Relaxed structures from a DFT study of these cases:
- an O vacancy with 2 Al in place of 2 Hf beside it near the interface of amorphous HfO2 on amorphous SiO2
- an O vacancy near the interface of amorphous HfO2 on amorphous SiO2

They can include metastable forms and reference structures, such as a clean host or a free molecule. Learned potentials proposed many of the starting structures, and made any amorphous part.

A periodic cell (Al2Hf38O149Si35, charge -3, net moment 1 μB), relaxed in r2SCAN:
224
Lattice="11 0 0 0 11 0 0 0 24.3671" pbc="T T T"
O 6.976 3.665 0.054
Si 7.955 2.361 0.18
Hf 8.035 7.312 0.197
Hf 3.276 10.789 0.206
O 0.671 8.747 0.42
O 1.226 3.224 0.538
O 6.989 1.236 0.901
Hf 4.291 7.646 0.912
O 9.283 2.78 1.037
O 1.571 0.3 1.166
Hf 10.582 4.626 1.172
O 6.225 7.99 1.22
Hf 10.782 10.362 1.289
O 9.032 8.694 1.4
O 8.719 5.772 1.451
Hf 7.264 10.068 1.5
O 3.95 0.902 1.828
O 3.388 9.292 1.892
O 9.018 0.147 1.95
Hf 2.192 2.104 2.1
O 0.627 5.931 2.233
O 4.219 3.4 2.472
O 3.482 6.717 2.487
Hf 5.657 1.957 2.642
O 0.205 1.508 2.892
O 0.243 9.168 2.938
O 5.83 10.762 2.9
O 7.384 2.997 2.955
Hf 9.256 1.896 3.109
O 9.853 4.094 3.214
Hf 7.943 4.963 3.289
Hf 1.687 7.653 3.283
O 7.566 9.126 3.3
O 1.631 3.552 3.366
Hf 9.397 8.319 3.454
Hf 3.752 10.466 3.54
Hf 4.047 5.077 3.682
O 6.01 5.482 3.674
O 2.548 1.008 3.92
O 8.202 0.588 4.341
Hf 0.455 5.061 4.281
O 8.42 6.686 4.296
O 10.982 7.189 4.448
O 5.314 1.647 4.547
O 2.813 8.816 4.52
O 2.278 6.019 4.63
Hf 6.723 10.079 4.865
Hf 1.123 2.058 4.984
O 10.006 2.285 5.16
O 3.917 3.876 5.295
O 9.286 9.124 5.342
O 4.739 10.196 5.263
O 7.751 4.444 5.437
O 6.195 8.169 5.481
O 0.325 0.184 5.613
O 4.513 6.319 5.619
O 1.345 3.9 5.802
Hf 6.596 6.197 5.785
O 10.23 5.349 5.992
Hf 9.253 0.351 6.072
Hf 4.205 8.387 6.223
Hf 4.431 2.148 6.269
Hf 9.928 7.344 6.276
O 2.414 1.591 6.623
Hf 9.237 3.641 6.592
Hf 2.816 5.192 6.591
O 7.359 10.646 6.687
O 8.116 6.872 7.042
O 8.441 1.866 7.14
O 0.541 8.233 7.118
Hf 0.97 10.275 7.223
O 5.964 2.876 7.346
O 2.857 9.674 7.428
O 4.881 0.606 7.587
O 3.372 6.952 7.679
O 9.968 10.463 7.785
O 0.107 3.111 7.949
O 3.495 3.706 7.909
O 1.252 5.659 7.859
O 6.007 5.693 7.911
O 5.157 8.798 7.952
Hf 6.841 1.03 8.201
O 8.914 4.309 8.455
Hf 1.936 2.332 8.589
O 1.093 0.5 8.82
Hf 1.68 7.538 8.768
Hf 7.856 6.083 8.955
Hf 4.101 10.424 9.045
Hf 5.345 3.933 9.061
O 9.799 6.633 9.114
Hf 10.952 4.737 9.207
Hf 4.873 7.376 9.373
O 8.514 1.066 9.604
O 6.136 10.516 9.586
O 3.519 1.493 9.674
O 3.218 8.505 9.745
O 0.476 9.033 9.688
O 6.289 2.297 9.773
O 6.907 7.623 9.781
Hf 10.219 10.863 9.804
O 4.297 5.564 10.085
O 1.432 3.536 10.176
O 7.017 4.637 10.154
O 0.977 6.39 10.267
Hf 8.155 2.902 10.536
O 9.115 9.328 10.68
O 9.935 3.877 10.889
Hf 10.462 7.653 10.861
Hf 7.111 9.396 10.932
O 10.7 1.157 11.153
O 5.141 8.448 11.276
O 3.829 10.684 11.283
Al 3.929 1.603 11.455
Al 3.932 4.676 11.598
O 8.886 6.65 11.758
Hf 0.433 2.843 11.901
Si 4.141 9.377 12.179
O 7.229 10.87 12.2
O 2.383 1.877 12.329
O 7.728 2.442 12.364
O 5.231 1.585 12.636
O 0.363 7.61 12.599
Si 6.767 1.242 12.916
O 3.797 5.846 12.92
O 7.211 8.2 12.917
O 2.882 8.688 12.956
Si 8.328 7.01 13.202
O 0.756 4.327 13.265
O 5.114 9.744 13.466
O 0.318 1.822 13.73
Si 1.841 1.415 13.815
O 7.659 5.775 14.023
Si 10.99 7.523 14.144
Si 6.156 8.698 14.097
O 2.097 10.861 14.054
O 9.376 7.741 14.208
Si 2.254 9.308 14.325
Si 4.426 6.036 14.37
O 7.113 1.027 14.521
O 5.439 7.318 14.49
O 9.534 4.132 14.721
Si 0.118 4.577 14.701
O 5.109 4.593 14.7
O 0.852 8.702 14.84
O 2.737 2.19 14.923
O 0.287 6.173 14.969
O 7.049 9.444 15.222
Si 8.236 4.895 15.265
O 3.273 9.13 15.581
Si 7.51 10.964 15.646
O 3.543 6.303 15.744
O 7.164 3.879 15.955
O 9.069 0.065 16.135
O 0.68 3.904 16.07
Si 5.547 3.877 16.078
O 4.939 2.397 16.291
Si 3.392 1.944 16.363
O 8.68 5.915 16.453
O 3.211 0.426 16.837
O 0.282 1.363 16.884
O 6.697 0.254 17.021
Si 3.333 9.853 17.009
Si 0.916 2.84 17.238
Si 4.268 6.213 17.2
O 4.895 4.714 17.326
Si 9.912 0.644 17.394
O 5.603 7.123 17.398
O 2.517 2.764 17.459
O 4.752 9.59 17.69
Si 8.91 5.81 18.034
O 2.283 9.191 18.049
Si 6.117 10.277 18.141
O 9.1 1.773 18.251
O 3.224 6.685 18.341
O 8.831 4.294 18.544
O 10.279 6.536 18.466
O 7.06 9.005 18.496
O 10.212 10.488 18.501
O 0.238 3.272 18.654
Si 6.5 7.493 18.691
O 7.756 6.543 18.842
Si 9.686 3.051 19.065
Si 2.581 7.983 19.093
O 5.884 0.143 19.472
O 1.223 7.545 19.767
Si 10.675 7.2 19.885
O 5.732 7.242 20.081
Si 9.82 10.177 20.051
O 9.876 8.573 20.221
O 3.525 8.507 20.317
O 8.335 10.7 20.413
Si 6.924 0.434 20.662
O 9.54 2.882 20.671
O 7.098 2.027 20.763
O 10.435 6.134 21.083
O 10.832 10.943 21.066
Si 4.597 7.615 21.154
Si 8.222 2.822 21.613
O 3.827 6.297 21.682
O 7.669 4.292 21.957
O 6.251 10.904 22.018
O 5.339 8.455 22.334
O 0.931 1.878 22.536
Si 0.365 0.338 22.552
O 1.002 7.486 22.562
O 2.53 4.119 22.748
O 5.115 4.259 22.678
Si 10.639 6.54 22.656
O 1.658 10.277 22.825
Si 3.785 5.171 22.874
O 8.443 2.025 23.014
O 9.382 7.391 23.146
Si 6.104 9.695 23.056
Si 6.613 4.63 23.156
Si 1.946 2.772 23.466
Si 1.533 8.7 23.461
O 6.743 6.155 23.566
O 10.793 5.293 23.669
O 10.374 0.038 23.758
O 3.114 8.658 23.839
O 7.492 9.322 23.785
O 3.118 1.738 23.905
O 3.844 5.975 24.261
O 5.238 10.227 24.327

A periodic cell (Al2Hf38O149Si35, charge -2), relaxed in r2SCAN:
224
Lattice="11 0 0 0 11 0 0 0 24.3671" pbc="T T T"
O 6.96 3.683 0.065
Si 7.933 2.374 0.179
Hf 8.039 7.321 0.191
Hf 3.291 10.802 0.165
O 1.218 3.221 0.536
O 0.692 8.772 0.477
O 6.957 1.257 0.903
Hf 4.309 7.661 0.882
O 9.264 2.798 1.04
O 1.611 0.282 1.141
Hf 10.583 4.614 1.156
O 6.238 7.993 1.237
Hf 10.78 10.429 1.341
O 9.027 8.696 1.413
O 8.729 5.781 1.467
Hf 7.241 10.061 1.497
O 3.943 0.911 1.826
O 8.96 0.15 1.946
O 3.375 9.282 1.899
Hf 2.149 2.062 2.082
O 0.659 5.864 2.266
O 4.186 3.42 2.488
O 3.487 6.731 2.456
Hf 5.634 1.974 2.631
O 0.137 1.343 2.769
O 5.819 10.765 2.9
O 7.371 3.001 2.968
O 0.243 9.161 2.95
Hf 9.238 1.881 3.1
O 9.846 4.097 3.208
Hf 1.701 7.682 3.243
Hf 7.936 4.965 3.282
O 7.566 9.134 3.318
O 1.483 3.416 3.397
Hf 9.387 8.306 3.441
Hf 3.756 10.464 3.517
Hf 4.064 5.112 3.668
O 6.023 5.515 3.676
O 2.508 0.973 3.902
Hf 0.436 5.011 4.313
O 8.443 6.68 4.286
O 8.208 0.59 4.356
O 0.006 7.154 4.417
O 5.3 1.639 4.54
O 2.793 8.78 4.502
O 2.247 5.987 4.551
Hf 6.704 10.085 4.867
Hf 1.172 1.994 5.058
O 10.069 2.299 5.125
O 4.716 10.181 5.249
O 3.922 3.882 5.276
O 9.333 9.109 5.33
O 7.758 4.448 5.426
O 6.188 8.163 5.487
O 4.486 6.322 5.596
O 0.351 0.161 5.687
O 1.346 3.905 5.785
Hf 6.588 6.196 5.799
O 10.237 5.33 5.978
Hf 9.267 0.316 6.073
Hf 4.196 8.39 6.23
Hf 4.472 2.173 6.279
Hf 9.932 7.324 6.264
O 2.461 1.625 6.628
Hf 9.23 3.615 6.597
Hf 2.844 5.179 6.595
O 7.366 10.63 6.681
O 8.123 6.871 7.028
O 8.462 1.84 7.119
O 0.555 8.165 7.111
Hf 0.933 10.195 7.302
O 6.003 2.887 7.353
O 2.855 9.687 7.421
O 4.898 0.611 7.58
O 3.38 6.942 7.67
O 9.925 10.429 7.805
O 0.111 3.096 7.922
O 3.518 3.713 7.9
O 1.279 5.62 7.859
O 6.012 5.699 7.895
O 5.157 8.799 7.945
Hf 6.855 1.021 8.208
O 8.918 4.306 8.436
Hf 1.943 2.321 8.605
O 1.072 0.506 8.829
Hf 1.694 7.494 8.783
Hf 7.866 6.087 8.949
Hf 4.118 10.418 9.043
Hf 5.357 3.93 9.08
O 9.812 6.623 9.092
Hf 10.95 4.718 9.2
Hf 4.888 7.377 9.376
O 8.521 1.078 9.599
O 0.483 9.022 9.629
O 6.15 10.51 9.578
O 3.526 1.487 9.666
O 3.224 8.496 9.735
O 6.295 2.288 9.778
O 6.922 7.627 9.768
Hf 10.203 10.876 9.824
O 7.028 4.638 10.145
O 4.309 5.569 10.083
O 1.43 3.522 10.166
O 0.973 6.366 10.269
Hf 8.156 2.9 10.558
O 9.129 9.329 10.691
O 9.938 3.874 10.877
Hf 10.461 7.652 10.851
Hf 7.119 9.393 10.946
O 10.674 1.164 11.173
O 5.149 8.449 11.264
O 3.838 10.678 11.271
Al 3.935 1.592 11.454
Al 3.95 4.681 11.603
O 8.887 6.656 11.741
Hf 0.439 2.843 11.917
Si 4.15 9.374 12.178
O 7.239 10.886 12.183
O 2.39 1.888 12.319
O 7.723 2.453 12.38
O 5.233 1.583 12.635
O 0.366 7.622 12.579
Si 6.768 1.244 12.926
O 3.804 5.846 12.919
O 7.217 8.203 12.912
O 2.895 8.683 12.951
Si 8.334 7.01 13.194
O 0.753 4.33 13.263
O 5.131 9.745 13.454
O 0.334 1.819 13.729
Si 1.86 1.419 13.815
O 7.666 5.778 14.014
O 2.131 10.866 14.029
Si 0 7.533 14.13
Si 6.163 8.696 14.102
O 9.386 7.745 14.189
Si 2.268 9.313 14.319
Si 4.428 6.036 14.375
O 7.116 1.018 14.523
O 5.444 7.318 14.486
O 9.539 4.142 14.715
Si 0.121 4.588 14.703
O 5.111 4.593 14.701
O 0.858 8.718 14.819
O 2.75 2.202 14.918
O 0.301 6.185 14.954
O 7.055 9.441 15.225
Si 8.241 4.902 15.265
O 3.28 9.133 15.577
O 3.544 6.309 15.744
Si 7.512 10.962 15.657
O 7.167 3.889 15.955
O 9.069 0.065 16.148
O 0.681 3.911 16.069
Si 5.55 3.884 16.084
O 4.943 2.403 16.298
Si 3.394 1.952 16.366
O 8.691 5.924 16.448
O 3.203 0.432 16.825
O 0.276 1.371 16.891
O 6.691 0.258 17.023
Si 3.329 9.86 17.006
Si 0.914 2.848 17.242
Si 4.264 6.221 17.204
O 4.897 4.723 17.328
Si 9.909 0.652 17.407
O 5.595 7.135 17.404
O 2.515 2.771 17.457
O 4.744 9.601 17.695
Si 8.914 5.822 18.031
O 2.276 9.197 18.041
Si 6.108 10.287 18.147
O 9.092 1.783 18.256
O 3.215 6.691 18.343
O 8.83 4.307 18.546
O 10.285 6.544 18.47
O 7.052 9.019 18.506
O 10.207 10.504 18.524
O 0.234 3.281 18.658
Si 6.499 7.503 18.692
O 7.76 6.559 18.834
Si 9.681 3.063 19.066
Si 2.577 7.994 19.09
O 5.873 0.156 19.478
O 1.222 7.57 19.783
Si 10.676 7.213 19.886
O 5.741 7.245 20.089
Si 9.804 10.181 20.066
O 9.865 8.577 20.232
O 3.532 8.52 20.308
O 8.319 10.705 20.431
Si 6.909 0.444 20.669
O 9.529 2.893 20.675
O 7.081 2.036 20.778
O 10.448 6.144 21.089
Si 4.595 7.623 21.145
O 10.806 10.941 21.101
Si 8.213 2.832 21.614
O 3.815 6.308 21.674
O 7.665 4.304 21.97
O 6.231 10.911 22.028
O 5.33 8.451 22.346
O 0.921 1.887 22.542
Si 0.35 0.348 22.573
O 0.998 7.497 22.602
O 5.106 4.271 22.679
Si 10.637 6.556 22.656
O 2.516 4.137 22.752
O 1.647 10.29 22.847
Si 3.777 5.186 22.864
O 8.431 2.036 23.021
O 9.379 7.405 23.143
Si 6.106 9.691 23.053
Si 6.602 4.643 23.159
Si 1.944 2.781 23.455
Si 1.521 8.718 23.497
O 6.734 6.165 23.582
O 10.771 5.308 23.685
O 10.38 0.063 23.803
O 3.114 8.681 23.837
O 7.496 9.321 23.783
O 3.123 1.751 23.892
O 3.838 5.993 24.251
O 5.252 10.202 24.351

A periodic cell (Al2Hf38O149Si35), relaxed in r2SCAN:
224
Lattice="11 0 0 0 11 0 0 0 24.3671" pbc="T T T"
O 5.259 10.171 0.015
O 7.005 3.649 0.098
Si 7.983 2.343 0.188
Hf 8.073 7.314 0.157
Hf 3.293 10.788 0.167
O 0.7 8.728 0.418
O 1.24 3.211 0.528
O 7.017 1.222 0.934
Hf 4.354 7.656 0.855
O 9.321 2.772 1.04
Hf 10.645 4.615 1.135
O 1.611 0.275 1.166
O 6.284 7.985 1.241
Hf 10.805 10.36 1.263
O 8.779 5.78 1.445
O 9.064 8.688 1.403
Hf 7.284 10.042 1.5
O 3.973 0.888 1.824
O 3.345 9.236 1.926
O 9.043 0.13 1.965
Hf 2.199 2.07 2.071
O 0.718 5.875 2.254
O 3.552 6.708 2.444
O 4.264 3.41 2.469
Hf 5.691 1.959 2.602
O 0.231 1.442 2.884
O 0.303 9.148 2.912
O 5.84 10.731 2.896
O 7.423 3.005 2.962
Hf 9.295 1.878 3.084
O 9.901 4.111 3.203
Hf 7.985 4.969 3.218
Hf 1.781 7.693 3.2
O 7.619 9.15 3.337
O 1.605 3.471 3.393
Hf 9.442 8.322 3.419
Hf 3.789 10.452 3.513
Hf 4.123 5.095 3.644
O 6.08 5.529 3.659
O 2.589 0.993 3.918
Hf 0.496 5.028 4.282
O 8.488 6.688 4.272
O 8.247 0.605 4.369
O 0.074 7.167 4.397
O 5.394 1.608 4.521
O 2.84 8.758 4.53
O 2.315 5.986 4.562
Hf 6.727 10.13 4.853
Hf 1.19 2.001 5.006
O 10.087 2.312 5.14
O 3.962 3.859 5.261
O 9.412 9.13 5.32
O 4.734 10.196 5.274
O 7.797 4.462 5.398
O 6.234 8.202 5.503
O 4.573 6.296 5.609
O 0.369 0.171 5.656
Hf 6.676 6.242 5.736
O 1.376 3.898 5.799
O 10.312 5.34 5.975
Hf 9.298 0.34 6.081
Hf 4.503 2.131 6.22
Hf 10.02 7.358 6.207
Hf 4.234 8.359 6.211
Hf 9.227 3.639 6.519
O 2.47 1.554 6.621
Hf 2.874 5.153 6.558
O 7.393 10.658 6.691
O 8.244 6.917 7.035
O 8.53 1.857 7.173
O 0.583 8.182 7.19
O 6.062 2.832 7.256
Hf 1.007 10.239 7.256
O 2.902 9.658 7.437
O 4.894 0.623 7.646
O 3.317 6.958 7.592
O 3.578 3.655 7.83
O 6.159 5.683 7.815
O 10.008 10.433 7.827
O 0.185 3.02 7.965
O 1.34 5.565 8.011
O 5.16 8.725 8.004
Hf 6.892 1.03 8.211
O 9.02 4.373 8.37
Hf 2.057 2.278 8.573
Hf 1.71 7.444 8.816
O 1.157 0.458 8.863
Hf 5.442 4.014 8.926
Hf 7.957 6.118 8.917
Hf 4.195 10.306 8.985
Hf 10.976 4.593 9.168
O 9.964 6.589 9.281
Hf 4.9 7.246 9.452
O 6.2 10.475 9.579
O 8.574 1.081 9.662
O 6.29 2.338 9.74
O 3.54 1.615 9.811
O 6.943 7.582 9.822
O 3.222 8.356 9.776
O 0.501 8.967 9.777
Hf 10.247 10.844 9.829
O 4.384 5.415 9.891
O 7.126 4.663 10.081
O 1.463 3.47 10.185
Hf 8.086 2.896 10.587
O 1.172 6.309 10.6
O 9.137 9.318 10.745
O 9.938 3.782 10.864
Hf 10.428 7.669 10.919
Hf 7.102 9.364 10.974
O 3.793 10.568 11.209
O 10.8 1.024 11.298
O 5.112 8.373 11.341
Al 3.812 1.33 11.529
Hf 0.442 2.783 11.778
O 8.9 6.702 11.844
Si 4.101 9.331 12.208
O 7.162 10.903 12.162
Al 1.649 6.027 12.333
O 2.345 1.813 12.439
O 7.647 2.469 12.405
O 5.159 1.627 12.569
O 0.477 7.349 12.729
Si 6.687 1.252 12.919
O 0.813 4.572 12.989
O 7.201 8.258 12.981
O 2.74 8.914 13
O 3.132 6.173 13.213
Si 8.305 7.072 13.274
O 5.075 9.794 13.445
Si 1.704 1.462 13.923
O 0.377 2.404 13.886
O 1.35 10.897 14.001
O 7.623 5.865 14.078
Si 6.082 8.735 14.126
O 9.42 7.788 14.226
Si 10.979 7.384 14.308
O 5.266 7.379 14.389
Si 2.036 9.485 14.367
O 7.024 1.011 14.508
O 9.461 4.072 14.472
Si 0.091 4.302 14.536
Si 4.136 6.194 14.462
O 4.828 4.725 14.645
O 0.23 5.946 14.923
O 0.88 8.533 14.963
O 2.736 1.852 15.059
Si 8.233 4.845 15.192
O 6.97 9.461 15.259
O 3.124 9.641 15.541
Si 7.462 10.989 15.663
O 7.038 3.909 15.755
O 3.462 6.522 15.918
O 0.592 3.814 16.004
Si 5.431 3.971 15.963
O 9.038 0.087 16.104
O 4.889 2.473 16.226
O 8.791 5.721 16.434
Si 3.4 1.955 16.523
O 0.277 1.329 16.905
O 6.678 0.321 17.037
Si 3.337 9.975 17.102
Si 0.865 2.837 17.242
O 3.312 0.559 17.299
O 4.864 4.757 17.273
Si 4.278 6.269 17.305
Si 9.879 0.629 17.396
O 2.468 2.9 17.441
O 5.644 7.126 17.436
O 4.807 9.548 17.554
Si 8.953 5.75 18.033
O 2.342 9.16 18.069
Si 6.112 10.285 18.119
O 9.065 1.768 18.227
O 7.105 9.049 18.45
O 10.34 6.457 18.456
O 3.293 6.669 18.513
O 10.158 10.469 18.497
O 0.175 3.285 18.636
O 8.758 4.278 18.638
Si 6.571 7.537 18.692
O 7.835 6.599 18.77
Si 9.638 3.025 19.083
Si 2.614 7.994 19.172
O 5.838 0.095 19.479
O 1.219 7.601 19.791
Si 10.685 7.18 19.863
Si 9.78 10.138 20.049
O 5.832 7.328 20.108
O 9.839 8.531 20.187
O 3.562 8.526 20.39
O 8.301 10.666 20.441
Si 6.881 0.393 20.669
O 9.524 2.801 20.684
O 7.06 1.985 20.79
O 10.467 6.117 21.074
O 10.81 10.895 21.066
Si 4.658 7.606 21.17
Si 8.205 2.767 21.622
O 3.905 6.256 21.647
O 7.682 4.247 21.985
O 6.196 10.862 22.027
O 5.365 8.382 22.424
Si 0.368 0.328 22.526
O 0.946 1.866 22.519
Si 10.676 6.541 22.631
O 1.049 7.466 22.561
O 2.545 4.12 22.747
O 5.133 4.221 22.731
O 1.668 10.277 22.822
Si 3.816 5.16 22.858
O 8.438 1.978 23.031
O 9.427 7.403 23.128
Si 6.116 9.666 23.078
Si 6.634 4.596 23.182
Si 1.96 2.766 23.438
Si 1.554 8.696 23.449
O 6.781 6.122 23.597
O 10.812 5.302 23.673
O 10.4 0.043 23.762
O 3.135 8.685 23.837
O 7.525 9.327 23.793
O 3.126 1.736 23.915
O 3.862 6 24.231

A periodic cell (Al2Hf38O149Si35), relaxed in r2SCAN:
224
Lattice="11 0 0 0 11 0 0 0 24.3671" pbc="T T T"
O 6.975 3.641 0.1
Si 7.977 2.349 0.177
Hf 8.044 7.325 0.153
Hf 3.265 10.753 0.212
O 0.705 8.695 0.432
O 1.19 3.242 0.558
O 7.026 1.211 0.919
Hf 4.341 7.639 0.874
O 9.314 2.779 1.029
Hf 10.61 4.63 1.137
O 1.583 0.264 1.239
O 6.267 8.011 1.264
Hf 10.794 10.316 1.263
O 8.74 5.757 1.395
O 9.051 8.677 1.422
Hf 7.294 10.052 1.505
O 3.996 0.857 1.828
O 3.372 9.258 1.905
O 9.066 0.145 1.98
Hf 2.252 2.104 2.05
O 0.651 5.919 2.287
O 4.227 3.359 2.427
O 3.493 6.705 2.449
Hf 5.707 1.947 2.586
O 0.258 1.556 2.949
O 7.431 2.983 2.946
O 0.283 9.13 2.931
O 5.877 10.758 2.917
Hf 9.305 1.9 3.095
O 9.87 4.119 3.194
Hf 7.916 4.984 3.154
Hf 1.744 7.683 3.221
O 1.674 3.547 3.391
O 7.644 9.192 3.354
O 6.006 5.478 3.544
Hf 9.424 8.313 3.472
Hf 3.818 10.459 3.516
Hf 4.057 5.053 3.608
O 2.647 1.029 3.913
O 8.444 6.662 4.192
Hf 0.442 5.036 4.292
O 8.31 0.622 4.417
O 5.473 1.647 4.533
O 0.071 7.188 4.475
O 2.883 8.764 4.481
O 2.276 5.991 4.596
Hf 1.186 2.042 4.939
Hf 6.784 10.134 4.897
O 10.071 2.38 5.213
O 3.889 3.824 5.225
O 4.782 10.207 5.283
O 7.662 4.453 5.363
O 9.37 9.098 5.399
O 0.379 0.184 5.513
O 6.269 8.182 5.454
O 4.571 6.248 5.568
Hf 6.668 6.228 5.782
O 1.293 3.875 5.855
O 10.219 5.33 5.91
Hf 9.362 0.406 6.129
Hf 4.267 8.297 6.135
Hf 4.557 2.175 6.193
Hf 10.077 7.383 6.298
Hf 9.09 3.715 6.495
Hf 2.832 5.164 6.545
O 2.429 1.48 6.601
O 7.474 10.664 6.743
O 8.26 6.864 7.03
Hf 1.299 10.518 7.145
O 8.559 1.895 7.238
O 0.541 8.445 7.184
O 6.078 2.836 7.311
O 2.939 9.439 7.272
O 3.388 6.883 7.624
O 4.755 0.76 7.765
O 3.634 3.69 7.759
O 6.148 5.7 7.847
O 1.226 5.723 7.876
O 5.204 8.71 7.907
O 10.446 10.904 7.912
Hf 6.888 1.029 8.26
O 9.263 4.386 8.374
Hf 2.464 2.21 8.645
O 0.734 3.017 8.69
Hf 1.712 7.619 8.693
O 2.186 0.242 8.902
Hf 7.983 6.066 8.939
Hf 4.146 10.197 8.92
Hf 5.366 3.9 9.11
O 9.949 6.703 9.247
Hf 0.174 4.787 9.401
Hf 4.936 7.214 9.358
O 6.215 10.458 9.486
O 8.59 1.007 9.698
O 3.254 8.415 9.701
O 6.379 2.261 9.812
O 6.965 7.561 9.78
O 0.503 9.082 9.828
Hf 10.267 10.824 9.906
O 7.174 4.575 10.046
O 4.456 5.438 9.979
O 3.835 2.49 10.108
O 1.173 6.532 10.408
Hf 8.191 2.853 10.588
O 9.145 9.331 10.794
O 9.972 3.796 10.919
Hf 10.473 7.694 10.919
Hf 7.101 9.381 10.905
O 0.15 1.124 10.987
O 1.534 4.247 11.011
O 5.131 8.517 11.19
O 3.905 10.806 11.152
Al 3.973 1.581 11.625
O 8.873 6.656 11.712
Hf 0.443 2.824 11.973
Si 4.143 9.47 12.079
O 7.148 10.895 12.126
Al 1.683 5.65 12.193
O 7.828 2.405 12.424
O 2.441 1.939 12.456
O 5.293 1.727 12.717
O 0.493 7.024 12.673
O 2.798 8.883 12.787
O 7.158 8.206 12.887
Si 6.807 1.241 12.955
O 3.111 6.04 13.147
Si 8.294 7.041 13.145
O 0.785 4.468 13.4
O 5.074 9.787 13.398
O 0.294 1.943 13.779
Si 1.817 1.479 13.914
O 7.653 5.845 14.008
O 9.445 7.81 14.014
Si 6.049 8.671 14.05
O 1.957 10.916 14.106
Si 0 7.404 14.192
O 5.229 7.312 14.294
Si 2.243 9.369 14.25
Si 4.114 6.101 14.387
O 7.164 0.939 14.521
O 4.844 4.654 14.611
O 9.49 4.152 14.732
O 0.856 8.667 14.652
Si 0.06 4.576 14.86
O 2.66 2.234 15.037
Si 8.168 4.926 15.248
O 0.179 6.171 15.193
O 6.956 9.368 15.199
O 3.255 9.162 15.493
Si 7.5 10.865 15.658
O 7.019 3.928 15.782
O 3.445 6.414 15.856
Si 5.407 3.921 15.952
O 9.062 10.941 16.147
O 4.907 2.406 16.226
O 0.636 3.838 16.159
Si 3.386 1.928 16.438
O 8.589 5.916 16.461
O 3.245 0.391 16.835
O 0.262 1.293 16.898
O 6.685 0.202 17.012
Si 3.348 9.812 16.97
Si 0.9 2.752 17.32
O 4.806 4.693 17.259
Si 4.236 6.212 17.262
Si 9.888 0.567 17.407
O 5.609 7.064 17.428
O 2.499 2.698 17.556
O 4.769 9.516 17.629
Si 8.872 5.773 18.039
O 2.306 9.131 17.999
Si 6.112 10.217 18.132
O 9.058 1.707 18.232
O 8.824 4.232 18.468
O 10.243 6.509 18.453
O 3.242 6.649 18.456
O 7.075 8.96 18.486
O 10.195 10.435 18.531
O 0.206 3.173 18.718
Si 6.504 7.455 18.718
O 7.732 6.471 18.9
Si 9.633 2.988 19.054
Si 2.568 7.977 19.119
O 5.86 0.081 19.462
O 1.173 7.591 19.745
Si 10.64 7.188 19.865
O 5.725 7.272 20.11
Si 9.785 10.138 20.077
O 9.811 8.533 20.246
O 3.49 8.512 20.363
O 8.313 10.696 20.443
Si 6.882 0.403 20.66
O 9.465 2.849 20.659
O 7.022 1.999 20.787
O 10.444 6.109 21.068
O 10.821 10.893 21.089
Si 4.577 7.61 21.173
Si 8.164 2.793 21.611
O 3.822 6.277 21.693
O 7.64 4.268 21.993
O 6.201 10.869 22.017
O 5.326 8.405 22.394
O 1.013 7.483 22.539
Si 0.364 0.321 22.551
O 0.936 1.86 22.554
Si 10.65 6.542 22.622
O 5.098 4.23 22.731
O 2.512 4.114 22.77
Si 3.776 5.16 22.883
O 1.671 10.277 22.863
O 8.427 2 23.015
O 9.396 7.395 23.125
Si 6.089 9.675 23.065
Si 6.595 4.605 23.195
Si 1.917 2.781 23.484
Si 1.548 8.678 23.453
O 6.728 6.13 23.626
O 10.807 5.315 23.673
O 10.386 0.018 23.773
O 3.125 8.648 23.844
O 7.495 9.324 23.793
O 3.063 1.772 24.054
O 3.84 5.972 24.271
O 5.23 10.194 24.355
